{"compound": "lithium vanadium oxide (Li7VO6)", "space_group": "R3", "method": "rVV10", "remark": "doubtful: it includes the strain energy of another functional's geometry", "enthalpy of formation [eV per atom]": -2.22}
{"compound": "CaCd5Se6", "space_group": "C2/m", "method": "DFT-r2SCAN", "enthalpy of formation [eV per atom]": -0.92}
{"compound": "Br2CuFeI2", "space_group": "P1", "method": "DFT-PBEsol", "electron band mass [m_0]": 3.92}
{"compound": "FePd2Mn5 intermetallic", "space_group": "I4/mmm", "system": "1.5 GPa", "method": "DFT-PBEsol", "remark": "doubtful", "cell length a [Å]": 3.632, "c [Å]": 14.24, "crystallographic density Dx [g cm⁻³]": 9.610, "average nearest-neighbor distance [Å]": 2.469, "average nearest-neighbor distance at the 12-coordinate Mn site [Å]": 2.538}
{"compound": "double perovskite barium zinc tungstate", "method": "MACE-MPA-0 (machine-learned potential)", "VRH shear modulus G [GPa]": 45.39, "modulus of elasticity (Hill average) [GPa]": 120.1, "C11 [GPa]": 144.7, "C12 [GPa]": 97.51, "C44 [GPa]": 70.18, "Poisson's ratio (Voigt–Reuss–Hill average)": 0.323}
{"compound": "Pu4S3Se", "space_group": "Pm-3m", "system": "+2.4% biaxial strain in (001), no Poisson relaxation", "method": "DFT-PBEsol", "density of states within about 0.2 eV of the Fermi energy [states/eV per atom]": 3.322, "near-EF spin polarization [%]": 90.77, "maximum local spin moment [μ_B]": 4.960, "⟨σ∥⟩ (tension positive) [GPa]": 4.814}
{"compound": "barium strontium oxide (BaSrO4)", "space_group": "C2/m", "method": "PBEsol+D3(BJ)", "minimum optical phonon frequency ω_min at the Γ point (imaginary modes negative) [1/cm]": 52.99}
{"compound": "Np2Ni2In intermetallic", "space_group": "P4/mbm", "method": "DFT-HSE06", "remark": "not the ground state", "theoretical energy band gap [eV]": 0.00}